* SiO₂ on Si₀.₇₅Ge₀.₂₅(001) pseudomorphic to Si, Si atom (bonded to 3 Si at 2.32 to 2.36 Å and 1 Ge at 2.39 Å; 3.9 Å from the defect's centre; 6.3 Å into the Si0.75Ge0.25 from the interface) at a Ge vacancy (charge -1; spin moment 1 μB; 6.3 Å into the Si0.75Ge0.25 from the interface) in a stack: PBEsol ΔSCF on HSE06 geometries (remark: atoms' shifts narrowly missed their lab check; one small model of the interface; the alloy is an ordered stand-in; the frozen core made Si's shifts 12% too large in test molecules) Si 2p core-level shift in the initial-state approximation, relative to the average for atoms inside the Si₀.₇₅Ge₀.₂₅ in the absence of the defect -0.51 eV, screening contribution to the Si 2p core-level shift, referenced to the average inside the Si₀.₇₅Ge₀.₂₅ without the defect -0.02 eV
* HfO₂/SiO₂/Si₀.₇₅Ge₀.₂₅(001) (channel strained to Si), Si atom (bonded to 1 O at 1.63 Å, 1 S at 1.99 Å and 2 Ge at 2.45 to 2.46 Å; bonded to the added S; 0.1 Å into the Si0.75Ge0.25 from the Si0.75Ge0.25/SiO2 interface at the channel's lower face) at a Si dangling bond (backed by two Ge and one O) with added S (charge 0; spin moment 1 μB; 0.8 Å into the amorphous SiO2 from the Si0.75Ge0.25/SiO2 interface at the channel's lower face) in a stack: PBEsol ΔSCF on HSE06 geometries (remark: atoms' shifts narrowly missed their lab check; one small model of the interface; the alloy is an ordered stand-in; the frozen core made Si's shifts 12% too large in test molecules) Si 2p core-level shift in the initial-state approximation, relative to the average for atoms inside the Si₀.₇₅Ge₀.₂₅ in the absence of the defect 0.29 eV
* SiO2 on Si3N4, Si atom (bonded to 3 N at 1.80 to 2.12 Å; 3.4 Å from the defect's centre; 6.3 Å into the amorphous Si3N4 from the other interface) at an N vacancy (charge -2; spin moment 1 μB; 4.6 Å into the amorphous Si3N4 from the interface) in a stack: PBEsol ΔSCF on HSE06 geometries (remark: atoms' shifts narrowly missed their lab check; one small model of the interface; atoms move off their sites; the frozen core made Si's shifts 12% too large in test molecules) initial-state part of the defect-induced Si 2p BE shift (same atom, with vs. without the defect) -2.17 eV, final-state contribution to the Si 2p core-level shift relative to the same atom without the defect -0.23 eV